Simulation summary

DFT (r2SCAN) run on LiSrAuS2 (P2/c) finished: electrons per atom (filled shells, Au 5d) = 9.5, band centre from the valence band top (filled shells, Au 5d) = -3.42 eV, electrons per atom (filled shells, S 3p) = 5.2, band centre from the valence band top (filled shells, S 3p) = -2.10 eV